[r2SCAN+rVV10] hydrogenated amorphous silicon carbide (a-SiC:H, 42 at.% H, Si40C44H60 cell), reaction Si-CH3 + H2 → Si-H + CH4 of one molecule with one Si-CH3 bond, attack at Si in 4-fold C coordination, breaking a typical 1.86 Å bond to C, which has 3 H and 1 Si nearest neighbors and bond angles of 107°, 113° and 114° with that bond (remark: this method missed its lab check on reaction energies; the glass is a bond-switching model): free energy of reaction (each gas at 1 bar, with the by-product removed to the gas, 25 °C) = -0.16 eV, free energy of reaction (each gas at 1 bar, with the by-product removed to the gas, 400 °C) = -0.22 eV, free energy of reaction (each gas at 1 bar, with the by-product removed to the gas, 900 °C) = -0.23 eV
[r2SCAN+rVV10] non-crystalline SiBCN with 8 atom % H (represented by Si28B24N54C8H10), reaction B-N + NH3 → B-NH2 + H-N of one molecule with one B-N bond, local geometry of one site picked for a low-energy final state: 1.51 Å bond from the attacked B (3 N ligands) to the leaving N (bound to 1 B and 2 Si, angles to the bond 96° and 105°) (remark: this method missed its lab check on reaction energies; the glass is a bond-switching model; this glass's gap and easiest reactions may be those of defects): free energy of reaction (each gas at 1 bar, 25 °C) = -1.68 eV, free energy of reaction (each gas at 1 bar, 400 °C) = -1.08 eV, free energy of reaction (each gas at 1 bar, 900 °C) = -0.31 eV
[r2SCAN+rVV10] glassy Hf2Si2O5N2, reaction Hf-O + HF → Hf-F + H-O of one molecule with one Hf-O bond, one bond selected for low E_product, r = 1.96 Å, θ(Hf–O–Hf) = 147°, nearest neighbors of attacked Hf: 6 O, of leaving O: 2 Hf (remark: this method missed its lab check on reaction energies; a learned potential made the glass; other bonds change too; the search is unsure in glasses with a metal; the molecule splits at another bond first; the attacked bond doesn't fully break): free energy of reaction (each gas at 1 bar, 25 °C) = -2.20 eV, free energy of reaction (each gas at 1 bar, 400 °C) = -1.61 eV, free energy of reaction (each gas at 1 bar, 900 °C) = -0.85 eV
[r2SCAN+rVV10] a-Si:H supercell of composition H12Si108 (hydrogen atomic fraction 10%), reaction Si-Si + NH3 → Si-NH2 + H-Si of one molecule with one Si-Si bond, at one 2.45 Å bond picked for a low product, with the attacked Si bonded to 1 H and 3 Si, and the leaving Si to 4 Si at angles of 109°, 119° and 122° to the bond (remark: this method missed its lab check on reaction energies; a learned potential made the glass; some cells of the glass have a lower form; the energy may include a settling of the glass): free energy of reaction (each gas at 1 bar, 25 °C) = -1.25 eV, free energy of reaction (each gas at 1 bar, 400 °C) = -0.68 eV, free energy of reaction (each gas at 1 bar, 900 °C) = 0.02 eV
[r2SCAN+rVV10] amorphous Si36N22C28H54 (SiCN:H, [H] = 39 at.%), reaction Si-H + H2O → Si-OH + H2 of one molecule with one Si-H bond, at one 1.48 Å bond picked for a low product, with the attacked Si bonded to 2 H, 1 N and 1 C, and the leaving H to 1 Si (remark: this method missed its lab check on reaction energies; the glass is a bond-switching model): free energy of reaction (each gas at 1 bar, with the by-product removed to the gas, 25 °C) = -1.28 eV, free energy of reaction (each gas at 1 bar, with the by-product removed to the gas, 400 °C) = -1.14 eV, free energy of reaction (each gas at 1 bar, with the by-product removed to the gas, 900 °C) = -0.98 eV
[r2SCAN+rVV10] Si-rich a-SiN:H with 13 at.% H (Si52N56H16 model), reaction Si-H + H2O → Si-OH + H2 of one molecule with one Si-H bond, at one 1.49 Å bond picked for a low transition state, with the attacked Si bonded to 1 H, 2 N and 1 Si, and the leaving H to 1 Si (remark: this method missed its lab check on reaction energies; the glass is a bond-switching model): free energy of reaction (each gas at 1 bar, with the by-product removed to the gas, 25 °C) = -1.23 eV, free energy of reaction (each gas at 1 bar, with the by-product removed to the gas, 400 °C) = -1.12 eV, free energy of reaction (each gas at 1 bar, with the by-product removed to the gas, 900 °C) = -1.02 eV
[r2SCAN+rVV10] glassy TiO2, reaction Ti-O + NH3 → Ti-NH2 + H-O of one molecule with one Ti-O bond, local geometry of one bond selected for a low transition state: length 1.92 Å, Ti–O–Ti angles involving it 105° and 114°, 5 O nearest neighbours at the attacked Ti, 3 Ti at the leaving O (remark: this method missed its lab check on reaction energies; a learned potential made the glass; other bonds change too; the search is unsure in glasses with a metal; the attacked bond doesn't fully break): free energy of reaction (each gas at 1 bar, 25 °C) = 0.62 eV, free energy of reaction (each gas at 1 bar, 400 °C) = 1.29 eV, free energy of reaction (each gas at 1 bar, 900 °C) = 2.13 eV
[r2SCAN+rVV10] a-SiOₓ (x = 1.75, Si40O70 model), reaction Si-O + H2O → Si-OH + H-O of one molecule with one Si-O bond, one representative site, d(Si–O) = 1.62 Å, ∠Si–O–Si = 125°, attacked Si bound to 4 O, leaving O to 2 Si (remark: this method missed its lab check on reaction energies; the glass is a bond-switching model): free energy of reaction (each gas at 1 bar, 25 °C) = 1.12 eV, free energy of reaction (each gas at 1 bar, 400 °C) = 1.74 eV, free energy of reaction (each gas at 1 bar, 900 °C) = 2.53 eV
[r2SCAN+rVV10] glassy Al2O3, reaction Al-O + H2 → Al-H + H-O of one molecule with one Al-O bond, attack on Al bonded to 5 O, cleaving one typical 1.83 Å bond to O that links 3 Al, at 98° and 107° to that bond (remark: this method missed its lab check on reaction energies; a learned potential made the glass; other bonds change too; the search is unsure in glasses with a metal): free energy of reaction (each gas at 1 bar, 25 °C) = 2.21 eV, free energy of reaction (each gas at 1 bar, 400 °C) = 2.72 eV, free energy of reaction (each gas at 1 bar, 900 °C) = 3.40 eV
[r2SCAN+rVV10] porous organosilicate glass (SiCOH) with two methyl groups to three Si (modelled as Si27C18O45H54), reaction Si-CH3 + HF → Si-F + CH4 of one molecule with one Si-CH3 bond, at one 1.84 Å bond picked for a low transition state, with the attacked Si bonded to O at 1.62, O at 1.62, O at 1.63 and C at 1.84 Å, and the leaving C to H at 1.09, H at 1.09, H at 1.10 and Si at 1.84 Å at angles of 110°, 111° and 111° to the bond (remark: this method missed its lab check on reaction energies; the glass is a bond-switching model): free energy of reaction (each gas at 1 bar, with the by-product removed to the gas, 25 °C) = -1.57 eV, free energy of reaction (each gas at 1 bar, with the by-product removed to the gas, 400 °C) = -1.53 eV, free energy of reaction (each gas at 1 bar, with the by-product removed to the gas, 900 °C) = -1.43 eV
[r2SCAN+rVV10] amorphous Si46N32C26H28 (SiCN:H, [H] = 21 at.%), reaction Si-C + H2O → Si-OH + H-C of one molecule with one Si-C bond, a single typical 1.9 Å bond between the attacked Si (bound to 2 N, 2 C) and the leaving C (bound to 2 H, 2 Si, angles to the bond 107°, 110°, 112°) (remark: this method missed its lab check on reaction energies; the glass is a bond-switching model; this glass's gap and easiest reactions may be those of defects): free energy of reaction (each gas at 1 bar, 25 °C) = -0.02 eV, free energy of reaction (each gas at 1 bar, 400 °C) = 0.64 eV, free energy of reaction (each gas at 1 bar, 900 °C) = 1.49 eV
[r2SCAN+rVV10] amorphous GeO2, reaction Ge-O + H2O → Ge-OH + H-O of one molecule with one Ge-O bond, at one 1.75 Å bond picked as typical, with the attacked Ge bonded to 4 O, and the leaving O to 2 Ge at an angle of 122° to the bond (remark: this method missed its lab check on reaction energies; a learned potential made the glass; the attacked bond doesn't fully break): free energy of reaction (each gas at 1 bar, 25 °C) = 0.65 eV, free energy of reaction (each gas at 1 bar, 400 °C) = 1.29 eV, free energy of reaction (each gas at 1 bar, 900 °C) = 2.11 eV
[r2SCAN+rVV10] amorphous organosilicate dielectric (SiCOH) with a CH2 bridge fraction of 0.25 (model composition Si32C16O48H32), reaction Si-O + HF → Si-F + H-O of one molecule with one Si-O bond, one bond selected for low E_product, r = 1.62 Å, θ(Si–O–Si) = 162°, nearest neighbors of attacked Si: 4 O, of leaving O: 2 Si (remark: this method missed its lab check on reaction energies; the glass is a bond-switching model): free energy of reaction (each gas at 1 bar, 25 °C) = -0.13 eV, free energy of reaction (each gas at 1 bar, 400 °C) = 0.44 eV, free energy of reaction (each gas at 1 bar, 900 °C) = 1.17 eV
[r2SCAN+rVV10] amorphous SiOCN with 11% H (modelled as Si40O40N18C10H14), reaction Si-O + H2O → Si-OH + H-O of one molecule with one Si-O bond, at one 1.63 Å bond picked as typical, with the attacked Si bonded to 2 O, 1 N and 1 C, and the leaving O to 2 Si at an angle of 126° to the bond (remark: this method missed its lab check on reaction energies; the glass is a bond-switching model; the attacked bond doesn't fully break): free energy of reaction (each gas at 1 bar, 25 °C) = 1.44 eV, free energy of reaction (each gas at 1 bar, 400 °C) = 2.07 eV, free energy of reaction (each gas at 1 bar, 900 °C) = 2.86 eV
[r2SCAN+rVV10] amorphous MgSiO3, reaction Si-O + HF → Si-F + H-O of one molecule with one Si-O bond, at one 1.65 Å bond picked for a low transition state, with the attacked Si bonded to 4 O, and the leaving O to 1 Si and 2 Mg at angles of 93° and 113° to the bond (remark: this method missed its lab check on reaction energies; a learned potential made the glass; other bonds change too; the search is unsure in glasses with a metal; the molecule splits at another bond first): free energy of reaction (each gas at 1 bar, 25 °C) = -0.31 eV, free energy of reaction (each gas at 1 bar, 400 °C) = 0.28 eV, free energy of reaction (each gas at 1 bar, 900 °C) = 1.03 eV
[r2SCAN+rVV10] glassy Zr2Al2O7, reaction Al-O + H2O → Al-OH + H-O of one molecule with one Al-O bond, one site chosen for a low-lying TS, bond length 1.75 Å, attacked Al neighbors: 4 O, leaving O neighbors: 2 Al + 1 Zr, angles to the bond: 108°, 112° (remark: this method missed its lab check on reaction energies; a learned potential made the glass; other bonds change too; the search is unsure in glasses with a metal; the molecule falls apart with no barrier; the attacked bond doesn't fully break): free energy of reaction (each gas at 1 bar, 25 °C) = 0.11 eV, free energy of reaction (each gas at 1 bar, 400 °C) = 0.76 eV, free energy of reaction (each gas at 1 bar, 900 °C) = 1.61 eV
[r2SCAN+rVV10] glassy Zn2SiO4, reaction Zn-O + H2O → Zn-OH + H-O of one molecule with one Zn-O bond, local geometry of one 1.88 Å bond selected for an energetically low transition state: target Zn linked to 5 O, outgoing O to 1 Si and 1 Zn at 145° relative to the reacting bond (remark: this method missed its lab check on reaction energies; a learned potential made the glass; other bonds change too; the search is unsure in glasses with a metal; the molecule falls apart with no barrier; includes a lasting rearrangement of the glass; includes a settling of the glass itself): free energy of reaction (each gas at 1 bar, 25 °C) = -0.76 eV, free energy of reaction (each gas at 1 bar, 400 °C) = -0.11 eV, free energy of reaction (each gas at 1 bar, 900 °C) = 0.72 eV
[r2SCAN+rVV10] amorphous HfO2, reaction Hf-O + HBr → Hf-Br + H-O of one molecule with one Hf-O bond, at one 2.08 Å bond picked for a low product, with the attacked Hf bonded to 6 O, and the leaving O to 3 Hf at angles of 111° and 139° to the bond (remark: this method missed its lab check on reaction energies; a learned potential made the glass; other bonds change too; the search is unsure in glasses with a metal; the molecule falls apart with no barrier): free energy of reaction (each gas at 1 bar, 25 °C) = 0.40 eV, free energy of reaction (each gas at 1 bar, 400 °C) = 1.02 eV, free energy of reaction (each gas at 1 bar, 900 °C) = 1.83 eV
[r2SCAN+rVV10] amorphous ZrSiO4, reaction Si-O + H2O → Si-OH + H-O of one molecule with one Si-O bond, at one 1.58 Å bond picked as typical, with the attacked Si bonded to 4 O, and the leaving O to 1 Si and 1 Zr at an angle of 140° to the bond (remark: this method missed its lab check on reaction energies; a learned potential made the glass; other bonds change too; the search is unsure in glasses with a metal; the attacked bond doesn't fully break): free energy of reaction (each gas at 1 bar, 25 °C) = 0.91 eV, free energy of reaction (each gas at 1 bar, 400 °C) = 1.56 eV, free energy of reaction (each gas at 1 bar, 900 °C) = 2.37 eV
[r2SCAN+rVV10] glassy HfSiO4, reaction Hf-O + HCl → Hf-Cl + H-O of one molecule with one Hf-O bond, one typical site: 2.24 Å bond, attacked Hf with 6 O neighbors, leaving O with 1 Si and 2 Hf neighbors, angles to the bond 104° and 127° (remark: this method missed its lab check on reaction energies; a learned potential made the glass; other bonds change too; the search is unsure in glasses with a metal; the molecule splits at another bond first; the attacked bond doesn't fully break): free energy of reaction (each gas at 1 bar, 25 °C) = 1.03 eV, free energy of reaction (each gas at 1 bar, 400 °C) = 1.62 eV, free energy of reaction (each gas at 1 bar, 900 °C) = 2.38 eV
[r2SCAN+rVV10] glassy SiO2, reaction Si-O + NH3 → Si-NH2 + H-O of one molecule with one Si-O bond, one representative site, d(Si–O) = 1.63 Å, ∠Si–O–Si = 126°, attacked Si bound to 4 O, leaving O to 2 Si (remark: this method missed its lab check on reaction energies; a learned potential made the glass): free energy of reaction (each gas at 1 bar, 25 °C) = 1.59 eV, free energy of reaction (each gas at 1 bar, 400 °C) = 2.22 eV, free energy of reaction (each gas at 1 bar, 900 °C) = 3.01 eV
[r2SCAN+rVV10] borophosphosilicate glass with three B and two P to 14 Si (modelled as Si28B6P4O75), reaction B-O + HF → B-F + H-O of one molecule with one B-O bond, at one 1.36 Å bond picked as typical, with the attacked B bonded to 3 O, and the leaving O to 1 B and 1 Si at an angle of 127° to the bond (remark: this method missed its lab check on reaction energies; the glass is a bond-switching model; the attacked bond doesn't fully break): free energy of reaction (each gas at 1 bar, 25 °C) = 0.17 eV, free energy of reaction (each gas at 1 bar, 400 °C) = 0.75 eV, free energy of reaction (each gas at 1 bar, 900 °C) = 1.49 eV
[r2SCAN+rVV10] glassy La2Si2O7, reaction Si-O + H2O → Si-OH + H-O of one molecule with one Si-O bond, attack at Si with 4 O nearest neighbors, breaking a typical 1.59 Å bond to O, which has 1 Si and 2 La neighbors and bond angles of 95° and 119° with that bond (remark: this method missed its lab check on reaction energies; a learned potential made the glass; other bonds change too; the search is unsure in glasses with a metal; the attacked bond doesn't fully break): free energy of reaction (each gas at 1 bar, 25 °C) = 1.18 eV, free energy of reaction (each gas at 1 bar, 400 °C) = 1.83 eV, free energy of reaction (each gas at 1 bar, 900 °C) = 2.67 eV
[r2SCAN+rVV10] glassy HfAl2O5, reaction Al-O + H2O → Al-OH + H-O of one molecule with one Al-O bond, attack at Al with 4 O nearest neighbors, breaking a typical 1.77 Å bond to O, which has 2 Al and 1 Hf neighbors and bond angles of 113° and 142° with that bond (remark: this method missed its lab check on reaction energies; a learned potential made the glass; other bonds change too; the search is unsure in glasses with a metal; the attacked bond doesn't fully break): free energy of reaction (each gas at 1 bar, 25 °C) = 0.99 eV, free energy of reaction (each gas at 1 bar, 400 °C) = 1.64 eV, free energy of reaction (each gas at 1 bar, 900 °C) = 2.48 eV
[r2SCAN+rVV10] OSG network (SiCOH) of composition Si22C22O33H66 with as many CH3 groups as silicon atoms, reaction Si-O + NH3 → Si-NH2 + H-O of one molecule with one Si-O bond, attack at the Si of one SiO3C1 unit, 1.63 Å bond taken as typical, leaving O shared by 2 Si with a bridging angle of 133° (remark: this method missed its lab check on reaction energies; the glass is a bond-switching model): free energy of reaction (each gas at 1 bar, 25 °C) = 1.08 eV, free energy of reaction (each gas at 1 bar, 400 °C) = 1.66 eV, free energy of reaction (each gas at 1 bar, 900 °C) = 2.37 eV
[r2SCAN+rVV10] glassy Si2N2O, reaction Si-N + H2O → Si-OH + H-N of one molecule with one Si-N bond, cleavage of one typical 1.75 Å bond between the attacked Si (bonded to 1 O, 3 N) and N (bonded to 3 Si, at 87° and 134° to the cleaved bond) (remark: this method missed its lab check on reaction energies; a learned potential made the glass; other bonds change too; the attacked bond doesn't fully break): free energy of reaction (each gas at 1 bar, 25 °C) = 1.17 eV, free energy of reaction (each gas at 1 bar, 400 °C) = 1.83 eV, free energy of reaction (each gas at 1 bar, 900 °C) = 2.67 eV
[r2SCAN+rVV10] amorphous Si3N4, reaction Si-N + H2S → Si-SH + H-N of one molecule with one Si-N bond, at one 1.81 Å bond picked as typical, with the attacked Si bonded to 4 N, and the leaving N to 3 Si at angles of 114° and 125° to the bond (remark: this method missed its lab check on reaction energies; a learned potential made the glass; other bonds change too): free energy of reaction (each gas at 1 bar, 25 °C) = 4.60 eV, free energy of reaction (each gas at 1 bar, 400 °C) = 5.30 eV, free energy of reaction (each gas at 1 bar, 900 °C) = 6.19 eV
[r2SCAN+rVV10] OSG (SiCOH) with one methyl group per three Si atoms (modeled as Si30C10O55H30), reaction Si-O + H2O → Si-OH + H-O of one molecule with one Si-O bond, scissile bond 1.63 Å, one site picked for low product energy, Si reaction center bound to 3 O and 1 C, departing O bound to 2 Si at 151° from the scissile bond (remark: this method missed its lab check on reaction energies; the glass is a bond-switching model): free energy of reaction (each gas at 1 bar, 25 °C) = -0.22 eV, free energy of reaction (each gas at 1 bar, 400 °C) = 0.38 eV, free energy of reaction (each gas at 1 bar, 900 °C) = 1.14 eV